First-principles data

With r²SCAN, we obtain for C<sub>2</sub>Hg<sub>2</sub>SiTi<sub>4</sub> in P6<sub>3</sub>/mmc, hexagonal a total magnetic moment per atom of 0.00 μB/atom.
Calculations on Ag10Si4O13 in P-1 with PET-MAD corrected by r2SCAN, by classical dynamics (remark: an upper limit) yield a logarithm of the silver tracer diffusion coefficient D* (or its upper limit) in the pristine crystal at 600 K of -8.09 log₁₀ of cm²/s and a log₁₀ of the MD-simulated 600 K Ag ionic conductivity σ (defect-free lattice, DFT-corrected machine-learning potential, may be an upper limit) of -2.69 S/cm.